Computed values

| Formula | Symmetry | Case | Theory | Remark | Formation enthalpy [eV] |
|---|---|---|---|---|---|
| Pt8Au | I4/mmm | neutral Au-on-Pt antisite defect (next to 2 Au and 10 Pt), 27-atom cell, Pt-rich | MACE-MPA-0 (machine-learned potential) | - | -0.14 |
| HfZr2O | Pnna | neutral interstitial Zr, 32-atom cell, from the pure elements | LDA | doubtful: it includes the strain energy of another functional's geometry | 2.93 |
| W2MnB2 | P4/mbm | neutral interstitial B, 30-atom cell, from the pure elements | PBEsol | not the ground state; doubtful: the cells may be in different spin or electronic states, so their differences needn't come from the stated change | 1.52 |
| Cd3S2Se | Immm | neutral Se-on-S antisite defect, 30-atom cell, from the pure elements | SevenNet-0 (machine-learned potential) | - | 0.09 |
| SrAu2Al2 | P4/nmm | neutral Al-on-Au antisite (5-fold site), 40-atom cell, from the pure elements | r2SCAN | doubtful | 1.15 |
| Ca2Pd3AuSi4 | P-4m2 | neutral missing Pd atom (site 3 of 3), 40-atom cell, from the pure elements | SevenNet-l3i5 (machine-learned potential) | - | 1.71 |
| Y4PtSe2S | P2/m | neutral missing Pt atom, 32-atom cell, from the pure elements | HSE06 | doubtful: it includes the strain energy of another functional's geometry | 2.81 |
| SrCa2Zn2Ga2 | R-3m | neutral Zn-on-Ga antisite, 28-atom cell, from the pure elements | vdW-DF3-opt2 | doubtful: it includes the strain energy of another functional's geometry | 0.54 |
| K4Hf5O12 | P-3m1 | neutral missing K atom (site 2 of 2), 42-atom cell, from the pure elements | PBEsol | - | 4.41 |
| In3Ga3P2As4 | P1 | neutral In-on-As antisite (site 1 of 4), 24-atom cell, from the pure elements | PBEsol | doubtful | 1.68 |
| cesium silver iron chloride double perovskite | - | neutral interstitial Ag, 40-atom cell, from the pure elements | PBEsol | not the ground state | 1.06 |
| TiNbMo2 | Fm-3m | neutral Nb vacancy, 32-atom cell, from the pure elements | PBEsol | - | 3.93 |
| AuCu6Sn5 | P-6m2 | neutral interstitial Sn, 36-atom cell, from the pure elements | PBEsol | - | -0.17 |
| ZrRuAu2 | P4/mmm | neutral Au-on-Ru antisite defect, 32-atom cell, from the pure elements | rMS-RPBEl | doubtful: it includes the strain energy of another functional's geometry | 1.04 |
| La5Ti2O12 | C2/m | neutral missing Ti atom, 38-atom cell, from the pure elements | HSE06 | doubtful: it includes the strain energy of another functional's geometry | 18.98 |
| Sc10Ge3Te3 | P-62m | neutral Sc-on-Te antisite defect, 32-atom cell, from the pure elements | SevenNet-0 (machine-learned potential) | - | 2.46 |